Calculated properties

Q: What does optB86b-vdW on r2SCAN geometries give for Mo substituting for vanadium in hexagonal VN in P-6m2 (chemical-potential range limited by precipitation of the pure elements or by vacancies forming spontaneously, without other compounds as competing phases) (remark: not checked against measurements)?
A: The Mo impurity formation energy in the V-rich limit, referenced to bulk Mo is 1.19 eV and the Mo impurity formation energy in the N-rich limit, referenced to bulk Mo is -1.54 eV.

Task: estimate the r2SCAN result for the P-4m2 phase of InAlP$_2$ with beryllium substituted for 3.12% of its indium atoms (3.4×10²⁰ dopants per cm³) (ordered alloy, periodically repeated neutral dopants, lattice constants fixed at the undoped r2SCAN values, no SOC) (remark: the same calculation in HSE06 missed its lab check).
Answer: optical hole mass with E$_F$ shifted rigidly in the undoped host bands to give the same hole count 0.589 m₀ and unscreened plasmon energy of the undoped host at matched hole density in the rigid-band approximation (RBA) 0.893 eV

Task: estimate the PBEsol result for polar o-Hf$_{0.5}$Zr$_{0.5}$O$_2$ co-doped on the cation sublattice with La (3.12%) and P (3.12%) (zero stress, single Hf$_{15}$Zr$_{15}$LaPO$_{64}$ SQS, lowest-energy unconstrained switching path found, 32 f.u. reversed) (remark: not checked against measurements; its saddle is one of uniform reversal).
Answer: barrier height for polarization switching 24.1 meV per formula unit

Task: estimate the optB88-vdW on rev-vdW-DF2 geometries result for an ordered monolayer of the carboxylic acid C9H18O2 (R-COOH → RCOO* + H*, R = octyl, H* on a surface anion) on pristine (10-10) surface of wurtzite ZnO (areal density 3.98 nm⁻², 2-molecule supercell) (remark: not checked against measurements).
Answer: ΔE$_{rxn}$ per molecule (vs uncoated surface + gas, negative if favourable) -3.01 eV

Q: What does r2SCAN with semicore states give for an O atom (bonded to 1 In, 1 Ga and 2 Zn at 1.91 to 2.33 Å) in amorphous multicomponent oxide with In, Ga and Zn cations in a mole ratio of 2:1:2 (non-defective cell, melt-quench realization 5) (remark: such values missed their lab check; a learned potential made the glass)?
A: The ¹⁷O quadrupolar coupling constant C_Q is 1.87 MHz.

Q: What does r2SCAN with half a core hole give for an O atom (of a hydroxyl; neighbours In at 2.26 Å (which has 6 O), In at 2.28 Å (7 O), In at 2.39 Å (6 O), In at 2.54 Å (6 O); H at 0.981 Å; 0.98 Å from the defect) at interstitial H (charge +1; as a hydroxyl; nearest metals In at 2.6 Å, In at 2.7 Å, In at 2.7 Å, Ga at 2.8 Å and In at 3.0 Å) in amorphous multicomponent oxide with In, Ga and Zn cations in a mole ratio of 3:2:1 (broadening width 1 eV, energies corrected to reproduce the experimental peak in ZnO) (remark: not checked against measurements; a learned potential made the glass)?
A: The O K-edge XAS peak cross-section (1st of 3 peaks) is 0.87 Mb, the σ$_{abs}$ at O K-edge peak 2 of 3 is 0.90 Mb and the O K-edge XANES peak cross-section (peak 3 of 3) is 1.38 Mb.

Task: estimate the one-shot HSE06 on r2SCAN+rVV10 orbitals and geometries result for a free-standing (011) slab of polar orthorhombic (Pca21) ZrO$_2$ with 6 cation layers (c as the polar axis, uptake of 3 H$_2$O per surface plus transfer of 1 H⁺ from the positive to the negative surface, cell area 38 Å²) (remark: not checked against measurements; some molecules are loosely bound and turn easily; sensitive to the arrangement of H; the k-mesh can miss a band edge).
Answer: electron affinity χ of the positively poled surface 1.08 eV and EA of the negatively polarized surface 1.86 eV

Q: What does r2SCAN give for an In atom (bonded to 5 O; 3.29 Å from the defect) at an O vacancy holding one H (charge +1; as H on metal; the missing O was bonded to 4 In; nearest metals In at 1.9 Å, In at 2.3 Å, In at 2.6 Å, In at 2.8 Å and In at 3.3 Å) in non-crystalline In-Ga oxide of metal composition In:Ga = 3:1 (remark: such values missed their lab check, which had only other elements; a learned potential made the glass)?
A: The ¹¹⁵In nuclear quadrupole coupling constant (C_Q) is 143 MHz and the asymmetry η$_Q$ of the quadrupole coupling tensor is 0.40.

Task: estimate the TASK on r2SCAN geometries result for CdTe (F-43m) with Li on 3.12% of the Cd sites (4.5×10²⁰ cm⁻³) (periodic array of neutral dopants, at the undoped r2SCAN+rVV10 lattice, no spin-orbit coupling) (remark: not checked against measurements).
Answer: distance of the Fermi level below the top of the valence band when as many holes are added to the undoped host's rigid bands 0.127 eV and Fermi-level DOS of the undoped crystal in the rigid-band approximation (RBA) at the same hole density p 5.4e+21 per eV per cm³

Task: estimate the HSE06 on r2SCAN geometries result for lead on the silicon site at the undissociated screw dislocation in cubic Si in Fd-3m (Burgers vector 1/2⟨110⟩, line along ⟨110⟩, core structure: glide set, reconstructed with a double period, one defect per 15.4 Å of line) (remark: the same calculation in r2SCAN missed its lab check).
Answer: segregation energy to the dislocation with E$_F$ at VBM + 0.22 eV, sign chosen so that positive means attraction 0.40 eV and segregation energy to the dislocation with E$_F$ at VBM + 0.95 eV, sign chosen so that positive means attraction 0.40 eV

Q: What does r2SCAN give for Pmc21 MgZnO$_2$ doped with 1.3×10^21 cm^-3 Ge on Mg sites (6.25% substitution) (ordered alloy, periodically repeated neutral dopants, lattice constants fixed at the undoped r2SCAN values, no SOC) (remark: not checked against measurements; the valence band edge is ill-defined)?
A: The calculated band center of the second-lowest in-gap dopant band relative to E$_{VBM}$ is 1.43 eV, the calculated E$_{min}$ − E$_{VBM}$ of the second-lowest impurity band in the gap is 1.25 eV, the calculated highest energy of the second in-gap impurity band from the bottom above the top of the valence band is 1.46 eV, the filling of the second-lowest dopant-induced band in the gap is 100 %, the Ge-projected weight of the second-lowest impurity band within the bandgap is 29 % and the Ge-neighbor share of the second-lowest in-gap impurity band is 53 %.

Q: What does r2SCAN+rVV10 give for a single W adatom on Cu(111) with 0.25 ML Ga substituted into the top layer (remark: functionals disagree on its spin; the added element's arrangement is assumed)?
A: The closest Cu separation at the energetically most favourable adsorption site is 2.45 Å, the adatom z coordinate at its ground-state site, with the clean surface's topmost atom at z = 0 is 1.76 Å, the Bader partial charge at the energetically preferred site is 0.25 e and the adatom local spin magnetic moment, magnitude, by Hirshfeld analysis at the energetically most favorable site is 3.46 Bohr magnetons.

Task: estimate the binary-encounter-Bethe (BEB) theory on Hartree-Fock orbitals with an ωB97M-V threshold result for gaseous GeH2(GeH3) (name: (germyl)dihydridogermanium) (remark: this method missed its lab check).
Answer: σ$_{max}$ (total electron-impact ionization) 9.33 Å²

Task: estimate the r2SCAN result for an H atom (neighbours Ga at 1.70 Å (which has 4 O), In at 1.83 Å (4 O); nearest O at 2.25 and 2.50 Å) at an O vacancy with one H 2.4 Å away (charge 0; as H on metal; the missing O was bonded to 2 In and 1 Ga; the metals nearest to the vacant site are Ga at 1.7 Å, In at 2.0 Å, In at 2.6 Å, In at 3.1 Å and Ga at 3.5 Å) in non-crystalline In-Ga oxide of metal composition In:Ga = 1:2 (remark: not checked against measurements; a learned potential made the glass; this form is never the stable one in HSE06).
Answer: one-third of the trace of the ¹H hyperfine tensor 24.7 MHz, A$_{min}$(¹H) (hyperfine principal value of smallest magnitude) 23.0 MHz, principal value of A(¹H) with the second-largest magnitude 23.3 MHz and ¹H hyperfine coupling tensor principal component (largest in magnitude) 27.8 MHz

Q: What does RPBE//rev-vdW-DF2 give for Si$_2$Cl$_6$* dissociation to 2 SiCl$_3$* on Si-terminated C54-phase TiSi$_2$(111) with a CH$_3$CH(CH$_3$)O coverage of 3.7 nm⁻² (surface cell area 1.36 nm²) (remark: the barrier may be too high, as the path starts above the reactants' lowest state; the surface itself rearranges; the layer rearranges into a higher form than its reference, and a lower one may exist; only an estimate, as no saddle converged; the clean surface's value is doubtful)?
A: The coverage-induced shift of the transition-state energy from its clean-surface value, both relative to the gas phase is 1.37 eV.

Q: What does HSE06 ΔSCF give for an added Br atom (bonded to 1 Si at 2.20 Å; 3.1 Å into the amorphous Si3N4 from the interface) at a Si dangling bond (backed by three N) with added Br (charge 0; 2.6 Å into the amorphous Si3N4 from the interface) in a stack of SiO$_2$-on-Si$_3$N$_4$ structure (remark: atoms' shifts narrowly missed their lab check; one small model of the interface)?
A: The Br 3d5/2 BE vs. amorphous Si$_3$N$_4$ VBM (calibrated to one measured line) is 68.27 eV.